Calculations on Ag4Cd4Ga3AlTe6Se6 (No. 3) with r2SCAN yield a shear modulus of 16 GPa and a Young's modulus of 44 GPa.